Calculated properties

When Mg on Ti's site in anatase TiO2 (space group I41/amd) (net spin 1 μB at charge +1 and 0 μB at charge 0) is calculated with HSE (remark: the same atoms are lower as another defect; from an extrapolated curve; such barriers missed their lab check, and real ones can be far lower), the Marcus electron-capture barrier, q = +1 is 0.37 eV.
When a C_i center in monoclinic ZrO2 (N↑ − N↓ equivalent to 1 μB at q = -3 and 0 μB at q = -4, higher-lying local minimum at q = -4) is calculated with DD-r²SCAN (remark: one charge is never the lowest (negative U); the same atoms are lower as another defect; the host also self-traps holes; such barriers missed their lab check, and real ones can be far lower), the Marcus-theory energy barrier to hole capture, initial charge -4 is 2.11 eV.
We ran HISS on a S_O center in beta-Ga2O3 (O sublattice position coordinated by 3 Ga atoms, mean separation 1.91 Å, total spin magnetization 0 μB (charge state +2), 1 μB (charge state +1)) (remark: a lower electronic state was found; one charge is never the lowest (negative U); one vibration describes it poorly; the host also self-traps holes; from an extrapolated curve; such barriers missed their lab check, and real ones can be far lower) and found that its Marcus-theory energy barrier to hole capture, initial charge +1 is 0.02 eV.
When N on O's site next to a vacancy of Zn in wurtzite ZnO (space group P63mc) (net spin 1 μB at charge 0 and 2 μB at charge -1, in a metastable form at charge 0) is calculated with HSE (remark: one charge is never the lowest (negative U); may be a broken-symmetry spin state; the carrier's state changes on the way, so the curve is extrapolated; such barriers missed their lab check, and real ones can be far lower), the Marcus electron-capture barrier, q = 0 is 0.42 eV.
When a Si_i center in zinc blende SiC (net magnetization 0 μB (q = +4), 1 μB (q = +3)) is calculated with DD-r²SCAN (remark: such barriers missed their lab check, and real ones can be far lower), the Marcus electron-capture barrier, q = +4 is 1.05 eV.
When a Sc_Y center in cubic Y2O3 (space group Ia-3, No. 206) (Y sublattice position coordinated by 6 O atoms, mean separation 2.28 Å, total spin magnetization 0 μB (charge state 0), 1 μB (charge state -1)) is calculated with r²SCAN (remark: the host also self-traps holes; from an extrapolated curve; such barriers missed their lab check, and real ones can be far lower), the Marcus-theory energy barrier to hole capture, initial charge -1 is 2.31 eV.
We ran r²SCAN on the Al_Hf–V_O center in monoclinic HfO2 (space group P21/c, No. 14) (O sublattice position coordinated by 4 Hf atoms, mean separation 2.20 Å, total spin magnetization 0 μB (charge state -1), 1 μB (charge state -2)) (remark: the pair isn't bound at some charges; one charge would lose its carrier to a band; from an extrapolated curve; such barriers missed their lab check, and real ones can be far lower) and found that its Marcus electron-capture barrier, q = -1 is 0.26 eV.
When Au on C's site in C (space group Fd-3m) (net spin 1 μB at charge +2 and 2 μB at charge +1) is calculated with DD-r²SCAN (remark: the spin is unsure; such barriers missed their lab check, and real ones can be far lower), the Marcus-theory energy barrier to hole capture, initial charge +1 is 0.32 eV.
We ran HSE on a H_i center in rhombohedral LaAlO3 (net magnetization 1 μB (q = 0), 0 μB (q = -1)) (remark: one charge is never the lowest (negative U); one vibration describes it poorly; such barriers missed their lab check, and real ones can be far lower) and found that its Marcus electron-capture barrier, q = 0 is 0.04 eV.
When an As_Al center in alpha-Al2O3 (net magnetization 0 μB (q = +2), 1 μB (q = +1)) is calculated with HSE (remark: one charge is never the lowest (negative U); such barriers missed their lab check, and real ones can be far lower), the Marcus electron-capture barrier, q = +2 is 0.54 eV, the classical thermal barrier for hole capture from the 1D configuration-coordinate model, starting charge state +1 is 0.76 eV and the Marcus-theory energy barrier to hole capture, initial charge +1 is 0.49 eV.
When an Os_Ga center in zinc blende GaP (net magnetization 1 μB (q = 0), 2 μB (q = -1)) is calculated with HISS (remark: the spin is unsure; such barriers missed their lab check, and real ones can be far lower), the Marcus electron-capture barrier, q = 0 is 0.58 eV.
We ran HISS on the O_As–H_i center in ZB GaAs (N↑ − N↓ equivalent to 1 μB at q = +1 and 0 μB at q = 0, higher-lying local minimum at q = 0) (remark: one charge is never the lowest (negative U); it has rearranged away from the named sites; one vibration describes it poorly; from an extrapolated curve; such barriers missed their lab check, and real ones can be far lower) and found that its Marcus-theory energy barrier to hole capture, initial charge 0 is 0.00 eV.